First-principles data

Calculations on a neutral gallium-site vacancy (VGa) (site 4 of 4) in trigonal Al2Ga4N5P [#156] (36-atom supercell) with r²SCAN (remark: doubtful) yield a density of states within about 0.4 eV of the Fermi level of 0.179 states/eV per atom. Calculations on orthorhombic VWO4 [#31] with SCAN yield a density of states within about 0.4 eV of the Fermi level of 0.310 states/eV per atom, a spin polarisation near the Fermi level of 47.75 % and a largest spin moment on one atom of 1.659 μB. With PBEsol, we obtain for carbon-site nitrogen (NC) in zirconium sulfocarbide MAX phase [#194] (substituted fraction x = 1/8) a density of states within about 0.4 eV of the Fermi level of 0.267 states/eV per atom. Calculations on a neutral copper-site vacancy (VCu) in C15b Laves phase SnCu4Mg (24-atom supercell) with PBEsol yield a density of states within about 0.4 eV of the Fermi level of 0.293 states/eV per atom. Calculations on niobium-site vanadium (site 2 of 2) in tetragonal Nb2TaTiC4 [#99] (substituted fraction x = 1/8) with r2SCAN+SOC yield a density of states within about 0.4 eV of the Fermi level of 0.333 states/eV per atom. Calculations on cubic ordered NiGa0.5Al0.5 [#225] with PBEsol yield a density of states within about 0.4 eV of the Fermi level of 0.460 states/eV per atom. With PBE, we obtain for monoclinic PtZrS2Te2 [#6] a density of states within about 0.4 eV of the Fermi level of 0.237 states/eV per atom. Calculations on sulfur-site chlorine (ClS) (next to 3 Nb) in hexagonal WNbS4 [#187] (25% Cl doping) with r²SCAN (remark: doubtful: the average over energy may be far from the value at the Fermi level itself, and can even change the other way) yield a density of states within about 0.4 eV of the Fermi level of 0.017 states/eV per atom. With PBE, we obtain for a neutral aluminum-on-carbon antisite (AlC) (6-fold site) in rhombohedral Al8C3N4 [#166] (45-atom supercell) a density of states within about 0.4 eV of the Fermi level of 0.082 states/eV per atom. With r²SCAN, we obtain for monoclinic Ni7PdGe4Si4 [#6] a density of states within about 0.4 eV of the Fermi level of 0.287 states/eV per atom. Calculations on trigonal Ge3C [#156] with GFN1-xTB (tight binding) yield a density of states within about 0.4 eV of the Fermi level of 0.105 states/eV per atom. With LDA (VWN), we obtain for molybdenum-site manganese (MnMo) (site 1 of 2) in hexagonal molybdenum mononitride [#194] (25% Mn doping) a density of states within about 0.4 eV of the Fermi level of 0.497 states/eV per atom, a spin polarisation near the Fermi level of 20.27 %, a net spin moment of the cell of 2.022 μB and a largest spin moment on one atom of 1.982 μB. With SCAN, we obtain for a neutral carbon-site vacancy (VC) (site 2 of 3) in monoclinic GeSi8C3 [#8] (36-atom supercell) a density of states within about 0.4 eV of the Fermi level of 0.159 states/eV per atom. With PBEsol, we obtain for phosphorus-site silicon (SiP) in rock-salt tin monophosphide [#225] (substituted fraction x = 1/16) a density of states within about 0.4 eV of the Fermi level of 0.332 states/eV per atom. With PBE, we obtain for nitrogen-site carbon (CN) (next to 3 Hf and 3 Ti) in rhombohedral ordered Hf0.4Ti0.6N [#166] (20% C doping) a density of states within about 0.4 eV of the Fermi level of 0.351 states/eV per atom. Calculations on platinum-site zinc (ZnPt) (next to 2 Al, 4 Cu and 6 Pt) in monoclinic Al2Cu3Pt5 [#12] (6.67% Zn doping) with PBEsol yield a density of states within about 0.4 eV of the Fermi level of 0.478 states/eV per atom.